DFT results

| Crystal | System | Method | Remark | Result |
|---|---|---|---|---|
| Si dangling bond with mixed back-bonding (two O, one Si) near SiO2-covered Si(001), model 2 | 0.9 Å into the amorphous SiO2 from interface 1, total charge 0, reaction: Si-H → H in one of that atom's back bonds | r2SCAN | one path at one site in one model; the bonds that change differ from those named; the same calculation in HSE06 missed its lab check | activation energy of the forward reaction 2.43 eV; Ea,rev 1.14 eV; energy change of the reaction (products minus reactants) 1.29 eV |
| threefold-coordinated C atom (Si_3≡C•) near the interface of SiO2 on polar 4H-SiC faces | 0.8 Å into the 4H-SiC from interface 2, the C face, (000-1), of 4H-SiC against SiO2, total charge 0, reaction: C• + H2O → C-OH + H | RPBE | one path at one site in one model; the released atom ends up bonded, not free; an end point may not be fully relaxed; the path dips below its start; not checked against measurements | activation energy of the forward reaction 3.01 eV; energy change of the reaction (products minus reactants) 2.19 eV |
| a Si dangling bond (backed by three O) near the interface of SiO2 on Si0.75Ge0.25(001) strained to Si | 3.6 Å into the amorphous SiO2 from interface 2, total charge 0, reaction: Si-Cl + H2O → Si-OH + HCl | HISS | one path at one site in one model; the reactants have a lower arrangement; not checked against measurements | activation energy of the forward reaction 1.21 eV; energy change of the reaction (products minus reactants) -0.24 eV |
| near-interface V_N, Si3N4 on the polar faces of GaN | 1.2 Å into the amorphous Si3N4 from interface 1, the Ga face, (0001), of GaN against Si3N4, total charge +2, reaction: H in the N vacancy → the vacancy + H on a nearby anion | HSE06 | one path at one site in one model; a higher saddle may be missing; more than one step, with one saddle converged; not checked against measurements | activation energy of the forward reaction 2.55 eV |